According to DFT-LDA, CdTe [#166] has a bulk modulus B$_{0}$ of 32 GPa. As measured, CdTe (cubic, F-43m) has a bulk modulus of 42.4 GPa (298 K).
At the r2SCAN meta-GGA level, Ca4SSe3 [Cmmm] shows a bulk modulus B$_{0}$ of 54 GPa.
According to PET-OMAD-S (machine-learned potential), Pd$_{18}$Ta$_{2}$Cd$_{3}$Zn [#107] has a bulk modulus B$_{0}$ of 174 GPa.
According to SevenNet-0 (machine-learned potential), NbTi$_{5}$ [#38] (remark: doubtful) has a bulk modulus B$_{0}$ of 114 GPa.
At the MACE-MPA-0 (machine-learned potential) level, LuS$_{2}$ [#12] shows a bulk modulus B$_{0}$ of 79 GPa.
According to r2SCAN meta-GGA, Zn$_{2}$MgSeTe$_{2}$ [#156] has a bulk modulus B$_{0}$ of 48 GPa.
According to HSE06 hybrid DFT, ZnKP [#187] has a bulk modulus B$_{0}$ of 39 GPa.
At the DFT (PBEsol) level, Mn2CoPb [F-43m] (on the lattice of Mn2CoGe) shows a bulk modulus B$_{0}$ of 399 GPa.
At the MACE-MPA-0 (machine-learned potential) level, Ir$_{4}$Cu$_{3}$ [#139] shows a bulk modulus B$_{0}$ of 230 GPa.
At the DFT (PBEsol) level, Ir2PtAl3 [P4/mmm] shows a bulk modulus B$_{0}$ of 227 GPa.
According to SevenNet-l3i5 (machine-learned potential), TaKO$_{2}$ [#160] has a bulk modulus B$_{0}$ of 161 GPa.
According to SevenNet-l3i5 (machine-learned potential), MnNi2 [Immm] (remark: not the ground state) has a bulk modulus B$_{0}$ of 123 GPa.
According to GFN1-xTB (tight binding), ZnRh$_{7}$ [#225] has a bulk modulus B$_{0}$ of 169 GPa.
At the SevenNet-l3i5 (machine-learned potential) level, Sc$_{6}$O [#162] shows a bulk modulus B$_{0}$ of 137 GPa.
At the PET-OMAD-S (machine-learned potential) level, Li4TiS4 [I-42m] shows a bulk modulus B$_{0}$ of 26 GPa.
At the DFT-LDA level, RuRh3Al4 [P4/mmm] shows a bulk modulus B$_{0}$ of 229 GPa.